{"formula": "V6WAl", "sg": "Amm2, no. 38", "xc": "r2SCAN", "average QTAIM charge of V [e]": 0.26, "average QTAIM charge of W [e]": -1.47, "average QTAIM charge of Al [e]": -0.06}
{"formula": "Ag5Al", "sg": "P2/m, no. 10", "xc": "r2SCAN", "average QTAIM charge of Ag [e]": -0.19, "average QTAIM charge of Al [e]": 0.93}
{"formula": "Cr5B6", "sg": "Cmmm, no. 65", "xc": "r2SCAN", "average QTAIM charge of Cr [e]": 0.90, "average QTAIM charge of B [e]": -0.75}
{"formula": "Y2Cu2GeSi", "sg": "P-6m2, no. 187", "xc": "r2SCAN", "average QTAIM charge of Y [e]": 1.74, "average QTAIM charge of Cu [e]": -0.56, "average QTAIM charge of Ge [e]": -1.21, "average QTAIM charge of Si [e]": -1.15}
{"formula": "Ca2Ag5Ga2", "sg": "P4/mmm, no. 123", "xc": "r2SCAN", "average QTAIM charge of Ca [e]": 1.42, "average QTAIM charge of Ag [e]": -0.51, "average QTAIM charge of Ga [e]": -0.14}
{"formula": "SrNbIr2Al", "sg": "I-4m2, no. 119", "xc": "r2SCAN", "average QTAIM charge of Sr [e]": 1.37, "average QTAIM charge of Nb [e]": 1.18, "average QTAIM charge of Ir [e]": -2.20, "average QTAIM charge of Al [e]": 1.84}
{"formula": "Y6Pt2Al", "sg": "Immm, no. 71", "xc": "r2SCAN", "average QTAIM charge of Y [e]": 1.22, "average QTAIM charge of Pt [e]": -2.52, "average QTAIM charge of Al [e]": -2.26}
{"formula": "Fr2TlAlCl6", "sg": "Fm-3m", "xc": "r²SCAN+rVV10", "average QTAIM charge of Fr [e]": 0.89, "average QTAIM charge of Tl [e]": 0.76, "average QTAIM charge of Al [e]": 2.47, "average QTAIM charge of Cl [e]": -0.84}
{"formula": "Na5SrNbP4", "sg": "Cc, no. 9", "xc": "r2SCAN", "average QTAIM charge of Na [e]": 0.82, "average QTAIM charge of Sr [e]": 1.41, "average QTAIM charge of Nb [e]": 1.40, "average QTAIM charge of P [e]": -1.73}
{"formula": "Mg3InSn2", "sg": "C2/c, no. 15", "xc": "r2SCAN", "average QTAIM charge of Mg [e]": 1.43, "average QTAIM charge of In [e]": -1.10, "average QTAIM charge of Sn [e]": -1.59}
{"formula": "Cs2TiO2S", "sg": "Cmcm", "xc": "r2SCAN", "average QTAIM charge of Cs [e]": 0.81, "average QTAIM charge of Ti [e]": 2.15, "average QTAIM charge of O [e]": -1.26, "average QTAIM charge of S [e]": -1.26}
{"formula": "Ag2ZnP2O7 (silver zinc pyrophosphate)", "sg": "P4_2/mnm, no. 136", "xc": "r2SCAN", "average QTAIM charge of Ag [e]": 0.76, "average QTAIM charge of Zn [e]": 1.41, "average QTAIM charge of P [e]": 3.86, "average QTAIM charge of O [e]": -1.52}
{"formula": "Ba2ScRuO6", "sg": "Fm-3m, no. 225", "xc": "r2SCAN", "average QTAIM charge of Ba [e]": 1.58, "average QTAIM charge of Sc [e]": 2.08, "average QTAIM charge of Ru [e]": 2.11, "average QTAIM charge of O [e]": -1.23}
{"formula": "La4Ti5Te3O24", "sg": "P1", "xc": "r2SCAN", "average QTAIM charge of La [e]": 2.30, "average QTAIM charge of Ti [e]": 2.31, "average QTAIM charge of Te [e]": 3.09, "average QTAIM charge of O [e]": -1.25}
{"formula": "Mn2ZnGa2", "sg": "C2/m, no. 12", "xc": "r2SCAN", "average QTAIM charge of Mn [e]": 0.22, "average QTAIM charge of Zn [e]": 0.06, "average QTAIM charge of Ga [e]": -0.25}
{"formula": "SrHF (strontium hydride fluoride)", "sg": "P4/nmm, no. 129", "xc": "r2SCAN", "average QTAIM charge of Sr [e]": 1.63, "average QTAIM charge of H [e]": -0.76, "average QTAIM charge of F [e]": -0.87}
{"formula": "NH4CdBr3", "sg": "Pnma, no. 62", "xc": "r²SCAN+rVV10", "average QTAIM charge of N [e]": -1.14, "average QTAIM charge of H [e]": 0.48, "average QTAIM charge of Cd [e]": 1.09, "average QTAIM charge of Br [e]": -0.62}
{"formula": "NaFe2Br6", "sg": "C2, no. 5", "xc": "r²SCAN+U+rVV10", "average QTAIM charge of Na [e]": 0.87, "average QTAIM charge of Fe [e]": 1.31, "average QTAIM charge of Br [e]": -0.58}
{"formula": "SrPdCu4", "sg": "F-43m, no. 216", "xc": "r2SCAN", "average QTAIM charge of Sr [e]": 1.28, "average QTAIM charge of Pd [e]": -0.59, "average QTAIM charge of Cu [e]": -0.17}
{"formula": "Ag4MgPd3O8", "sg": "C2/m, no. 12", "xc": "r2SCAN", "average QTAIM charge of Ag [e]": 0.52, "average QTAIM charge of Mg [e]": 1.76, "average QTAIM charge of Pd [e]": 1.35, "average QTAIM charge of O [e]": -0.98}
{"formula": "Eu2OCl3", "sg": "C2/m, no. 12", "xc": "r2SCAN", "average QTAIM charge of Eu [e]": 1.83, "average QTAIM charge of O [e]": -1.39, "average QTAIM charge of Cl [e]": -0.76}
{"formula": "Mg2In3CrS8", "sg": "R-3m, no. 166", "xc": "r2SCAN", "average QTAIM charge of Mg [e]": 1.68, "average QTAIM charge of In [e]": 1.47, "average QTAIM charge of Cr [e]": 1.46, "average QTAIM charge of S [e]": -1.16}
{"formula": "Sr2MgAg3", "sg": "Fmmm, no. 69", "xc": "r2SCAN", "average QTAIM charge of Sr [e]": 1.35, "average QTAIM charge of Mg [e]": 0.90, "average QTAIM charge of Ag [e]": -1.20}
{"formula": "MgHf3Ru2", "sg": "P4/mmm, no. 123", "xc": "r2SCAN", "average QTAIM charge of Mg [e]": 1.43, "average QTAIM charge of Hf [e]": 0.93, "average QTAIM charge of Ru [e]": -1.81}